Computed values

| compound | case | functional | remark | result |
|---|---|---|---|---|
| aqueous Si-O scission with F⁻ as the etching species (Si(OSiH3)2Cl-OSiH3 cluster for SiO2) | 3 additional explicit H₂O, etchant at 1 mol L⁻¹, associative reaction path | PBE0-D3(BJ)/SMD//B3LYP-D4 | this method missed its lab check; the change with temperature is unreliable; a lower path may exist | log10 of the Eyring rate constant per bond (s⁻¹) at 80 °C and 1 M etchant -2.8 |
| hydrolytic cleavage of the silicon–germanium bond of the SiGe model compound SiH(GeH3)(SiH3)-GeH3 by H2O in an aqueous medium | associative pathway in pure water, 3 extra explicit H2O | PBE0-D3(BJ)/SMD//B3LYP-D4 | this method missed its lab check; the change with temperature is unreliable; rough, as its top isn't a saddle; ωB97M-V's barriers for Ge and SiGe are far above those from measured etch rates | lg(k/s⁻¹) per bond from Eyring theory in pure H2O at 80 °C -6.8; lg(k/s⁻¹) per bond from Eyring theory in pure H2O at 160 °C -4.6 |
| hydrolytic cleavage of the silicon–nitrogen bond of the SiCN model compound Si(CH3)3-NHSiH3 by H2O in an aqueous medium | direct reaction in pure water with 3 more waters included explicitly, no intermediate adduct | ωB97M-V/C-PCM//B3LYP-D4 | this method missed its lab check; the change with temperature is unreliable; ωB97M-V's Si-N barriers are far below those from measured etch rates | lg(k/s⁻¹) per bond from Eyring theory in pure H2O at 80 °C -8.3; lg(k/s⁻¹) per bond from Eyring theory in pure H2O at 160 °C -6.0 |
| aqueous cleavage of the Si-N bond of Si(SiH3)(NH2)2-NHSiH3 (a cluster model of silicon-rich nitride) by water (helped by H3PO4) | 3 additional explicit H₂O, etchant at 1 mol L⁻¹, associative reaction path | ωB97M-V/C-PCM//B3LYP-D4 | this method missed its lab check; the change with temperature is unreliable; probably overstates the barrier, as another protonated group would leave first; ωB97M-V's Si-N barriers are far below those from measured etch rates | log10 of the Eyring rate constant per bond (s⁻¹) at 80 °C and 1 M etchant 3.3; log10 of the Eyring rate constant per bond (s⁻¹) at 160 °C and 1 M etchant 4.9 |
| the aqueous oxidation of the Ge-Si bond of Ge(SiH3)2(OH)-SiH3 (a cluster model of SiGe) by H2O2 | 3 further explicit waters, etchant at 1 mol/L, multistep oxidation | LC-ωPBE-D3(BJ)/SMD//B3LYP-D4 | this method missed its lab check; the change with temperature is unreliable; ωB97M-V's barriers for Ge and SiGe are far above those from measured etch rates | log10 of the Eyring rate constant per bond (s⁻¹) at 80 °C and 1 M etchant -9.8 |
| Zr–O bond cleavage by HCl in the zirconium silicate cluster model Zr(OH)3-OSi(OH)3 in aqueous solution | reactants plus 3 explicit H2O, preformed etchant complex conc. 1 M, incoming group attaches to the metal first | LC-ωPBE-D3(BJ)/SMD//B3LYP-D4 | this method missed its lab check; the change with temperature is unreliable; the vibrations don't confirm a saddle; the metal has fewer neighbors than in many solids, so may react far more easily than its film; the metal may hold too few waters; ωB97M-V's barriers on metals are below measured ones; forms with a further bridge, which can be much lower, were left out | log10 of the Eyring rate constant per bond (s⁻¹) at 80 °C and 1 M preassociated etchant 2.6 |
| aqueous AlF2(H2O)-OAl(OH)2(H2O) + HCl reaction (Al–O cleavage, Al2O3 cluster model) | reactants plus 3 explicit H2O, preformed etchant complex conc. 1 M, incoming group attaches to the metal first | ωB97M-V/C-PCM//B3LYP-D4 | this method missed its lab check; the change with temperature is unreliable; the metal has fewer neighbors than in many solids, so may react far more easily than its film; the metal may hold too few waters; ωB97M-V's barriers on metals are below measured ones; forms with a further bridge, which can be much lower, were left out | log10 of the Eyring rate constant per bond (s⁻¹) at 80 °C and 1 M preassociated etchant 6.4 |
| Si–N bond cleavage in Si(OSiH3)2(NH2)-NHSiH3 (silicon oxynitride cluster model) by H2O in aqueous solution | associative pathway in pure water, 3 extra explicit H2O | r²SCAN-D4/SMD//B3LYP-D4 | this method missed its lab check; the change with temperature is unreliable; ωB97M-V's Si-N barriers are far below those from measured etch rates | lg(k/s⁻¹) per bond from Eyring theory in pure H2O at 80 °C 1.2; lg(k/s⁻¹) per bond from Eyring theory in pure H2O at 160 °C 1.3 |
| H2F3⁻-induced splitting of Si(OSiH3)2(OH)-OSiH3 (SiO2 model cluster) at its Si–O bond under aqueous conditions | 3 additional explicit H₂O, etchant at 1 mol L⁻¹, associative reaction path | LC-ωPBE-D3(BJ)/SMD//B3LYP-D4 | this method missed its lab check; the change with temperature is unreliable | log10 of the Eyring rate constant per bond (s⁻¹) at 80 °C and 1 M etchant 2.9 |
| hydrolytic cleavage of the gallium–phosphorus bond of the GaP model compound Ga(OH)2(H2O)-PH2 by H2O in an aqueous medium | hydrolysis in pure water, 6 additional explicit water molecules | ωB97M-V/C-PCM//B3LYP-D4 | this method missed its lab check; the change with temperature is unreliable; the metal has fewer neighbors than in many solids, so may react far more easily than its film; the metal may hold too few waters; ωB97M-V's barriers on metals are below measured ones | lg(k/s⁻¹) per bond from Eyring theory in pure H2O at 80 °C 2.5; lg(k/s⁻¹) per bond from Eyring theory in pure H2O at 160 °C 3.8 |
| OH⁻-induced splitting of In(OH)F(H2O)-NHIn(OH)2(H2O) (InN model cluster) at its In–N bond under aqueous conditions | 3 more waters included explicitly, 1 mol dm⁻³ etchant, proceeds by hydrolysis | ωB97M-V/C-PCM//B3LYP-D4 | this method missed its lab check; the change with temperature is unreliable; the metal has fewer neighbors than in many solids, so may react far more easily than its film; the metal may hold too few waters; ωB97M-V's barriers on metals are below measured ones; forms with a further bridge, which can be much lower, were left out | log10 of the Eyring rate constant per bond (s⁻¹) at 80 °C and 1 M etchant 5.6 |
| Ge–H bond rupture by H2O attack on the Ge model cluster GeH(GeH3)2–H in liquid water | direct reaction in pure water with 4 more waters included explicitly, no intermediate adduct | LC-ωPBE-D3(BJ)/SMD//B3LYP-D4 | this method missed its lab check; the change with temperature is unreliable; ωB97M-V's barriers for Ge and SiGe are far above those from measured etch rates | lg(k/s⁻¹) per bond from Eyring theory in pure H2O at 80 °C -16.8; lg(k/s⁻¹) per bond from Eyring theory in pure H2O at 160 °C -13.2 |
| aqueous cleavage of the In-O bond of In(OH)2(H2O)-OSn(OH)3 (a cluster model of an oxide of In, Ga, Zn or Sn, such as IGZO or ITO) by oxalic acid | 3 added explicit waters, c(etchant) = 1 mol/L, via initial addition of the new group to the metal | PBE0-D3(BJ)/SMD//B3LYP-D4 | this method missed its lab check; the change with temperature is unreliable; the metal has fewer neighbors than in many solids, so may react far more easily than its film; the metal may hold too few waters; ωB97M-V's barriers on metals are below measured ones; forms with a further bridge, which can be much lower, were left out | log10 of the Eyring rate constant per bond (s⁻¹) at 80 °C and 1 M etchant 5.7 |
| the aqueous cleavage of the Ge-Si bond of GeH2(SiH3)-SiH3 (a cluster model of SiGe) by H3PO4 | 3 further explicit waters, etchant at 1 mol/L, direct path with no adduct | ωB97M-V/C-PCM//B3LYP-D4 | this method missed its lab check; the change with temperature is unreliable; ωB97M-V's barriers for Ge and SiGe are far above those from measured etch rates | log10 of the Eyring rate constant per bond (s⁻¹) at 80 °C and 1 M etchant -17.4; log10 of the Eyring rate constant per bond (s⁻¹) at 160 °C and 1 M etchant -13.6 |
| silicon oxidation by aqueous H2O2 in the cluster approximation (Si-Si bond of Si(SiH3)2(OH)-SiH3) | no further explicit waters, etchant at 1 mol/L, one-step oxidation | LC-ωPBE-D3(BJ)/SMD//B3LYP-D4 | this method missed its lab check; the change with temperature is unreliable; a closed shell was kept, though an open one is lower | log10 of the Eyring rate constant per bond (s⁻¹) at 80 °C and 1 M etchant -15.0 |
| aqueous Ga(OH)2(H2O)-PH2 + HCl reaction (Ga–P cleavage, GaP cluster model) | reactants plus 3 explicit H2O, preformed etchant complex conc. 1 M, incoming group attaches to the metal first | DLPNO-CCSD(T)/CBS//B3LYP-D4 plus ωB97M-V/SMD solvation | this method missed its lab check; the change with temperature is unreliable; the metal has fewer neighbors than in many solids, so may react far more easily than its film; the metal may hold too few waters; ωB97M-V's barriers on metals are below measured ones | log10 of the Eyring rate constant per bond (s⁻¹) at 80 °C and 1 M preassociated etchant 1.7 |
| aqueous Si(NH2)3-N(CH3)SiH3 + H3PO4 reaction (Si–N cleavage, SiCN cluster model) | 3 additional explicit H₂O, etchant at 1 mol L⁻¹, associative reaction path | LC-ωPBE-D3(BJ)/SMD//B3LYP-D4 | this method missed its lab check; the change with temperature is unreliable; probably overstates the barrier, as another protonated group would leave first; ωB97M-V's Si-N barriers are far below those from measured etch rates | log10 of the Eyring rate constant per bond (s⁻¹) at 80 °C and 1 M etchant 6.4; log10 of the Eyring rate constant per bond (s⁻¹) at 160 °C and 1 M etchant 7.5 |
| the aqueous cleavage of the Si-N bond of Si(OH)3-NH2 (a cluster model of silicon nitride) by H3PO4 | 3 further explicit waters, etchant at 1 mol/L, associative path | PBE0-D3(BJ)/SMD//B3LYP-D4 | this method missed its lab check; the change with temperature is unreliable; ωB97M-V's Si-N barriers are far below those from measured etch rates | log10 of the Eyring rate constant per bond (s⁻¹) at 80 °C and 1 M etchant 8.9; log10 of the Eyring rate constant per bond (s⁻¹) at 160 °C and 1 M etchant 9.7 |
| aqueous cleavage of the Sn-O bond of Sn(OH)3-OIn(OH)2(H2O) (a cluster model of an oxide of In, Ga, Zn or Sn, such as IGZO or ITO) by HCl | reactants plus 3 explicit H2O, preformed etchant complex conc. 1 M, incoming group attaches to the metal first | ωB97M-V/C-PCM//B3LYP-D4 | this method missed its lab check; the change with temperature is unreliable; the metal has fewer neighbors than in many solids, so may react far more easily than its film; the metal may hold too few waters; ωB97M-V's barriers on metals are below measured ones; forms with a further bridge, which can be much lower, were left out | log10 of the Eyring rate constant per bond (s⁻¹) at 80 °C and 1 M preassociated etchant 1.5 |
| the aqueous cleavage of the Si-O bond of Si(OH)3-OGe(OH)3 (a cluster model of SiGe's oxide) by acid hydrolysis with H3O⁺ | 3 further explicit waters, etchant at 1 mol/L, associative path | ωB97M-V/C-PCM//B3LYP-D4 | this method missed its lab check; the change with temperature is unreliable; probably too high, as the hydronium must stay beside the bond | log10 of the Eyring rate constant per bond (s⁻¹) at 80 °C and 1 M etchant -2.7; log10 of the Eyring rate constant per bond (s⁻¹) at 160 °C and 1 M etchant -2.0 |
| the aqueous cleavage of the W-O bond of WO2(OH)-OWO2OH (a cluster model of WO3) by HF2⁻ | 3 further explicit waters, etchant at 1 mol/L, a path on which the metal first binds the new group | ωB97M-V/C-PCM//B3LYP-D4 | this method missed its lab check; the change with temperature is unreliable; rough, as its top isn't a saddle; the metal has fewer neighbors than in many solids, so may react far more easily than its film; the metal may hold too few waters; ωB97M-V's barriers on metals are below measured ones; forms with a further bridge, which can be much lower, were left out | log10 of the Eyring rate constant per bond (s⁻¹) at 80 °C and 1 M etchant 5.2 |
| cleavage of the Si–Si bond in the Si cluster model Si(OH)F2-SiH3 by aqueous HF2⁻ | 3 additional explicit H₂O, etchant at 1 mol L⁻¹, associative reaction path | r²SCAN-D4/SMD//B3LYP-D4 | this method missed its lab check; the change with temperature is unreliable | log10 of the Eyring rate constant per bond (s⁻¹) at 80 °C and 1 M etchant 4.4 |
| aqueous cleavage of the Si-H bond of Si(NH2)3-H (a cluster model of hydrogen-rich nitride or polysilazane) by water | associative pathway in pure water, 3 extra explicit H2O | DLPNO-CCSD(T)/CBS//B3LYP-D4 plus ωB97M-V/SMD solvation | this method missed its lab check; the change with temperature is unreliable; probably overstates the barrier, as another protonated group would leave first | lg(k/s⁻¹) per bond from Eyring theory in pure H2O at 80 °C -1.8; lg(k/s⁻¹) per bond from Eyring theory in pure H2O at 160 °C 0.5 |
| aqueous cleavage of the Si-Si bond of Si(AsH2)(SiH3)(OH)-SiH3 (a cluster model of silicon with arsenic) by HF | 3 additional explicit H₂O, etchant at 1 mol L⁻¹, associative reaction path | PBE0-D3(BJ)/SMD//B3LYP-D4 | this method missed its lab check; the change with temperature is unreliable | log10 of the Eyring rate constant per bond (s⁻¹) at 80 °C and 1 M etchant -3.1 |